We ran r²SCAN on an O atom (bonded to 1 Ga and 2 Zn at 1.80 to 1.95 Å) in amorphous InGaZnO4 of low density (5.53 g/cm³) (defect-free, quenched sample 5) (remark: such values missed their lab check; a learned potential made the glass) and found that its quadrupole coupling C_Q of ¹⁷O is 5.10 MHz and its field-gradient asymmetry η is 0.38.

We ran ωB97M-V/SMD//B3LYP-D4 with 12 explicit outer waters on [Fe(OH)₄]2- (solvent: water) (tetrahedral, quintet) and found that its mean total intrinsic atomic orbital charge on the outer waters is -0.84 e.

When solid Sc(C7H9O2)3 (C7H9O2 has SMILES CC(=O)C1=C([O-])CCC1) (P21/c molecular solid, 4 f.u. in each primitive cell, hypothetical packing borrowed from the analogous aluminum compound) is calculated with rev-vdW-DF2, the mean Sc-O bond length is 2.105 Å, the shortest intermolecular O-H contact is 2.26 Å, the shortest intermolecular C-H contact is 2.53 Å and the shortest intermolecular H-H contact is 2.20 Å.

We ran r2SCAN-D4//PBE0-D3(BJ) on gaseous RuOF (remark: a ground state's spin is unsure) and found that its energy of the quartet relative to the doublet is -3.8 kJ/mol.

We ran r2SCAN-D4/SMD//B3LYP-D4 with no outer waters on the displacement of 3 H₂O from aqueous [Fe(H₂O)₆]²⁺ by C₆H₅O₇³⁻ to form [Fe(C₆H₅O₇)(H₂O)₃]⁻ (ligand, in any protonation state: citrate) (remark: the same calculation in ωB97M-V/SMD missed its lab check; the method's mean absolute error on like measurements is 8.8 log units) and found that its log10 of the binding constant at 25 °C is 20.5.

We ran transition-state theory on rev-vdW-DF2//r2SCAN+rVV10 on the reaction Ru(tmm)(CO)3 → Ru(tmm)(CO)2* + CO* (Ru(tmm)(CO)3 = tricarbonyl(trimethylenemethane)ruthenium) at a full inhibitor layer of bis(dimethylamino)dimethylsilane (bound by SiMe2(NMe2)2 → SiC4H12N* + C2H6N*; 1.1 per nm²) on clean TiN(100) surface (lateral cell area 1.78 nm², under 10 Pa of gas) (remark: not checked against measurements; its electronic state is in doubt; no saddle was found; the products lie above the transition state; with estimated vibrations) and found that its log10 of the forward rate per site in s⁻¹, ignoring the reverse reaction (250 °C) is -5.0.

We ran r2SCAN+rVV10 on the reaction O-H* + butanal → O-(butanal·H)* on amorphous MoO₃ with 4.1 OH/nm² (model of the native oxide on Mo) (1.46 nm² periodic slab model) (remark: not checked against measurements; one patch of a glass that a learned potential made) and found that its reaction energy (from the separated reactants to the adsorbed products, with the surface annealed) is -1.21 eV.

When [Hf(C₂O₄)(H₂O)₆]²⁺(aq) (square antiprismatic, singlet, ligand bound by 2 carboxyl O; ligand, in any protonation state: oxalate) is calculated with ωB97M-V/SMD//B3LYP-D4 with 12 explicit outer waters, the total intrinsic atomic orbital charge on the outer waters is 0.76 e.